Within r²SCAN+rVV10, La4Bi2N2Se (space group C2/m) is found to have an interband ε2 (3 eV) of 11 and an interband ε2 (5 eV) of 8.0.
Within DFT-r2SCAN, intermetallic Sr2RhPtSn4 (space group Amm2) is found to have an interband ε2 (0.5 eV) of 41, an interband ε2 (0.75 eV) of 27, an interband ε2 (1 eV) of 24, an interband ε2 (1.25 eV) of 16, an interband ε2 (1.5 eV) of 12 and an interband ε2 (2 eV) of 12.
intermetallic Ta15Nb (space group Cmmm) was studied in DFT-r2SCAN, where its interband ε2 (0.5 eV) equals 13, its interband ε2 (0.75 eV) equals 6.2, its interband ε2 (1 eV) equals 6.1, its interband ε2 (1.25 eV) equals 7.2, its interband ε2 (1.5 eV) equals 7.0 and its interband ε2 (2 eV) equals 5.8.
SrLa2SbN (space group P4/mmm) was studied in r²SCAN+rVV10, where its interband ε2 (3 eV) equals 8.2 and its interband ε2 (5 eV) equals 7.7.
intermetallic ErCu4Al8 (space group I4/mmm) was studied in DFT-r2SCAN, where its interband ε2 (0.5 eV) equals 79, its interband ε2 (0.75 eV) equals 77, its interband ε2 (1 eV) equals 55, its interband ε2 (1.25 eV) equals 51, its interband ε2 (1.5 eV) equals 41 and its interband ε2 (2 eV) equals 34.
Within DFT-r2SCAN, intermetallic ZrPdPt2 (space group P4/mmm) is found to have an interband ε2 (0.5 eV) of 2.2, an interband ε2 (0.75 eV) of 4.8, an interband ε2 (1 eV) of 8.5, an interband ε2 (1.25 eV) of 15, an interband ε2 (1.5 eV) of 22 and an interband ε2 (2 eV) of 44.
Within DFT-r2SCAN, intermetallic Ca2Ni2Ag (space group Immm) is found to have an interband ε2 (0.5 eV) of 40, an interband ε2 (0.75 eV) of 29, an interband ε2 (1 eV) of 25, an interband ε2 (1.25 eV) of 22, an interband ε2 (1.5 eV) of 20 and an interband ε2 (2 eV) of 16.
the hafnium aluminum silicide Hf2Al3Si2 (space group C2/m) was studied in DFT-r2SCAN, where its interband ε2 (0.5 eV) equals 82, its interband ε2 (0.75 eV) equals 55, its interband ε2 (1 eV) equals 37, its interband ε2 (1.25 eV) equals 31, its interband ε2 (1.5 eV) equals 25 and its interband ε2 (2 eV) equals 23.
intermetallic La2Pt9Al16 (space group Immm) was studied in DFT-r2SCAN, where its interband ε2 (0.5 eV) equals 62, its interband ε2 (0.75 eV) equals 42, its interband ε2 (1 eV) equals 33, its interband ε2 (1.25 eV) equals 23, its interband ε2 (1.5 eV) equals 19 and its interband ε2 (2 eV) equals 16.
Within DFT-r2SCAN, intermetallic Nb10Mo (space group C2/m) is found to have an interband ε2 (0.5 eV) of 86, an interband ε2 (0.75 eV) of 25, an interband ε2 (1 eV) of 14, an interband ε2 (1.25 eV) of 15, an interband ε2 (1.5 eV) of 18 and an interband ε2 (2 eV) of 22.
Within DFT-r2SCAN, intermetallic Pd2CuAu4 (space group C2/m) is found to have an interband ε2 (0.5 eV) of 39, an interband ε2 (0.75 eV) of 19, an interband ε2 (1 eV) of 18, an interband ε2 (1.25 eV) of 18, an interband ε2 (1.5 eV) of 17 and an interband ε2 (2 eV) of 14.
Within r²SCAN+rVV10, SrCoSi (space group P4/nmm) is found to have an interband ε2 (3 eV) of 8.7 and an interband ε2 (5 eV) of 3.4.
intermetallic CaNiAl3 (space group Pnma) was studied in DFT-r2SCAN, where its interband ε2 (0.5 eV) equals 58, its interband ε2 (0.75 eV) equals 65, its interband ε2 (1 eV) equals 38, its interband ε2 (1.25 eV) equals 26, its interband ε2 (1.5 eV) equals 22 and its interband ε2 (2 eV) equals 19.
Within DFT-r2SCAN, intermetallic LaCuAl4 (space group Cmcm) is found to have an interband ε2 (3 eV) of 16 and an interband ε2 (5 eV) of 7.1.
intermetallic CaAu4Ga2 (space group I4/mmm) was studied in DFT-r2SCAN, where its interband ε2 (3 eV) equals 6.7 and its interband ε2 (5 eV) equals 5.6.
intermetallic CaLaIr2Zn (space group Imm2) was studied in DFT-r2SCAN, where its interband ε2 (0.5 eV) equals 27, its interband ε2 (0.75 eV) equals 35, its interband ε2 (1 eV) equals 23, its interband ε2 (1.25 eV) equals 24, its interband ε2 (1.5 eV) equals 26 and its interband ε2 (2 eV) equals 17.
intermetallic PdAg4Au3 (space group C2/m) was studied in DFT-r2SCAN, where its interband ε2 (0.5 eV) equals 50, its interband ε2 (0.75 eV) equals 16, its interband ε2 (1 eV) equals 11, its interband ε2 (1.25 eV) equals 8.7, its interband ε2 (1.5 eV) equals 9.2 and its interband ε2 (2 eV) equals 7.6.
Within DFT-r2SCAN, Ta4BC (space group P2/m) is found to have an interband ε2 (3 eV) of 17 and an interband ε2 (5 eV) of 11.
Within DFT-r2SCAN, SrAuAl (space group P63/mmc) is found to have an interband ε2 (3 eV) of 2.2 and an interband ε2 (5 eV) of 4.8.
intermetallic Mg4AuZn (space group I422) was studied in DFT-r2SCAN, where its interband ε2 (3 eV) equals 5.3 and its interband ε2 (5 eV) equals 1.3.
intermetallic Zn2Ga3Sn (space group Cmcm) was studied in DFT-r2SCAN, where its interband ε2 (3 eV) equals 8.3 and its interband ε2 (5 eV) equals 1.7.
Within DFT-r2SCAN, CrCoAs (space group P-62m) is found to have an interband ε2 (3 eV) of 14 and an interband ε2 (5 eV) of 8.1.
intermetallic ScZrNi2Al4 (space group Amm2) was studied in DFT-r2SCAN, where its interband ε2 (3 eV) equals 12 and its interband ε2 (5 eV) equals 11.
CoZnSb (space group F-43m) was studied in DFT-r2SCAN, where its interband ε2 (3 eV) equals 17 and its interband ε2 (5 eV) equals 10.